DFT results

Ga3P2As (Imm2), (010) surface, 17.5 Å film; HSE06@PBE; theoretical Eg: 1.50 eV
(010)-oriented orthorhombic NiAuSn8 surface (C222, No. 21), 11.4 Å slab; DFT (r2SCAN); theoretical Eg: 0.00 eV
(11-20)-oriented trigonal Cd2SeTe surface (P3m1, No. 156), 6.8 Å slab; PBE0@PBE; theoretical Eg: 3.05 eV
monoclinic SnPbSi4Ge6 (Cm, No. 8); DFT (LDA); theoretical Eg: 0.00 eV
Ga4TeSeS2, ultrathin sheet; HSE06@PBE; theoretical Eg: 2.16 eV
FeGa3 (P42/mnm); DFT (PBE); theoretical Eg: 0.45 eV
beta-gallium(III) nitride; PBE0; theoretical Eg: 3.73 eV [experiment: band gap = 3.3 eV (zincblende, 0 K, direct)]
tetragonal hafnium titanate (HfTiO4) (I-4m2, No. 119), (100) surface plane, 5.8 Å slab; HSE03 (remark: doubtful: the cells may differ in a second way, such as a distortion that only some of them made, so their differences needn't come from the stated change); theoretical Eg: 3.79 eV [experiment: HfTiO4 (orthorhombic, Pbcn): optical gap = 3.42 eV (film, annealed, indirect allowed transition, XPS Hf:Ti 0.38:0.62, optical absorption)]